Task: estimate the rev-vdW-DF2 result for the band of the antisymmetric C-H stretch of CH3 bonded to O (2 modes per cell) at the reacting site after the step O-H* + SiMe3(OMe) → O-SiMe2(OMe)* + CH4 on amorphous SiO2 with 4.1 OH/nm² (in-plane cell area of 1.5 nm²) (remark: such values missed their lab check in r2SCAN+rVV10; one small patch, and a learned potential made the glass; the product may have lower forms).
Answer: mean harmonic wavenumber weighted by IR intensity 3016 cm^-1

Task: estimate the r2SCAN+rVV10 result for one triplet O2 molecule in HfO2 in non-crystalline form (transition-state geometry, bottleneck of one simulation cell, centered 1.52 Å from the nearest atom of the unperturbed host, shortest guest–host contact 2.11 Å (O···O)) (remark: a learned potential made the glass; bonds of the glass change; the search can miss sites where the gas takes an electron or reacts; for the intact gas, which may also react with the glass; the gas only turns or shifts at the saddle; the gas is partly an ion, which semilocal DFT favours; some of the gas's spin passes to the glass; a lower path may be missing).
Answer: net Bader charge on the molecule -0.66 e, integrated spin density on the molecule divided by the free-molecule value 0.59, molecular bond length 1.334 Å, maximum atomic displacement of the glass 0.91 Å and host strain energy 3.11 eV